Relaxed structures from a DFT study of As on N's site in InAl7N8 (Cm)

They can include metastable forms and reference structures, such as a clean host or a free molecule. Learned potentials proposed many of the starting structures, and made any amorphous part.

A periodic cell (Al28AsIn4N31, charge +4), relaxed in r2SCAN with forces of up to 0.25 eV/Å left:
64
Lattice="-5.0701 6.3149 5.4776 5.0701 6.3149 -5.4776 -5.1002 6.3149 -5.4806" pbc="T T T"
Al -0.023 11.156 -8.162
N -0.874 9.533 -7.592
Al -2.517 12.719 -7.303
N -0.627 12.687 -7.306
Al -2.756 9.437 -7.158
N -2.865 6.339 -5.494
Al -0.761 6.331 -5.483
In -5 6.433 -5.518
N 2.109 9.373 -5.476
In -0.007 9.485 -5.549
N -3.01 12.647 -5.482
Al -0.105 12.622 -5.468
N -3.218 9.507 -5.416
Al -5.142 9.554 -5.434
N -3.217 15.818 -5.447
As 2.448 5.632 -4.658
Al -2.545 14.238 -4.574
N -0.711 7.848 -4.488
Al -2.599 7.98 -4.454
N -5.788 11.004 -4.47
Al -2.568 11.065 -4.544
N -0.704 11.149 -4.506
N -5.847 14.436 -4.458
N -5.862 17.356 -4.503
N -5.635 8.081 -4.434
Al 2.691 8.049 -4.293
N 1.926 4.791 -2.875
Al -0.058 4.787 -2.765
Al -0.03 7.912 -2.751
Al -0.025 11.06 -2.775
N -3.222 4.694 -2.722
N -3.181 7.907 -2.684
Al -5.064 7.969 -2.667
Al -5.121 11.048 -2.729
N -3.205 11.006 -2.731
Al -5.096 14.219 -2.734
N -3.195 14.225 -2.729
N 1.87 7.97 -2.625
Al -2.531 12.596 -2.114
N -0.714 6.341 -1.981
N -0.691 12.653 -1.964
Al -2.606 6.294 -1.863
N -5.805 9.518 -1.927
N -0.601 9.504 -1.868
Al -7.635 12.641 -1.938
N -5.716 12.664 -1.865
Al -2.481 3.141 -1.822
N -0.543 3.195 -1.822
Al -7.681 9.543 -1.788
Al -2.497 9.452 -1.792
N -3.233 6.125 -0.058
Al 0.017 9.483 -0.123
In -0.012 6.363 -0.019
N -2.924 9.221 0.024
In -4.986 9.522 0.004
Al -2.674 7.59 0.819
Al -2.557 4.672 0.931
N -5.748 7.807 0.978
Al -7.668 10.992 0.986
N -5.804 11.14 1.009
Al -1.899 9.663 1.566
N -3.196 4.771 2.733
Al -5.114 7.929 2.703
N -3.168 7.936 2.684

A periodic cell (Al28AsIn4N31, charge +3, atomic moments summing to 0.6 μB), relaxed in r2SCAN with forces of up to 0.36 eV/Å left:
64
Lattice="-5.0701 6.3149 5.4776 5.0701 6.3149 -5.4776 -5.1002 6.3149 -5.4806" pbc="T T T"
Al -0.031 11.142 -8.169
N -0.836 9.522 -7.575
Al -2.54 12.622 -7.301
N -0.63 12.667 -7.301
Al -2.619 15.821 -7.261
Al -2.712 9.401 -7.11
In -4.985 6.457 -5.566
In -0.007 9.473 -5.555
N -2.851 6.323 -5.48
Al -0.767 6.318 -5.469
N 2.1 9.418 -5.471
N -2.999 12.634 -5.466
Al -0.087 12.628 -5.461
N -3.215 9.453 -5.371
N -3.226 15.813 -5.44
Al -2.561 11.042 -4.554
Al -2.555 14.223 -4.567
N -5.87 17.391 -4.557
N -0.706 7.837 -4.473
N -5.781 10.993 -4.478
N -0.689 11.14 -4.517
N -5.829 14.414 -4.477
Al -2.593 7.959 -4.419
N -5.654 8.062 -4.424
Al 2.663 8.079 -4.304
N -3.196 10.99 -2.774
Al 0 11.038 -2.792
Al -5.108 14.23 -2.754
N -3.228 4.696 -2.711
Al -0.013 4.749 -2.713
Al -5.077 7.944 -2.66
N -3.187 7.896 -2.653
Al -0.02 7.882 -2.737
Al -5.106 11.043 -2.743
N -3.194 14.209 -2.738
N 1.891 4.649 -2.597
N 1.884 7.918 -2.626
Al -2.488 12.573 -2.11
N -0.717 6.318 -1.973
N -0.614 12.64 -2.038
N -5.807 9.51 -1.939
N -0.596 9.49 -1.863
Al -7.635 12.622 -1.94
N -5.713 12.653 -1.86
Al -2.494 3.119 -1.823
N -0.585 3.151 -1.809
Al -2.601 6.289 -1.831
Al -2.498 9.47 -1.811
Al -0.025 9.482 -0.082
Al -0.042 3.219 0.045
N -3.205 6.207 -0.014
In 0.004 6.359 -0.017
N -2.947 9.327 0.032
In -5.028 9.516 -0.004
As -2.628 12.182 0.287
Al -2.548 4.706 0.932
Al -2.593 7.69 0.871
N -5.753 7.811 0.97
Al -7.663 10.981 1.002
N -5.79 11.132 1.044
Al -2.161 10.034 1.574
N -3.175 4.738 2.735
Al -5.093 7.928 2.689
N -3.165 7.917 2.714
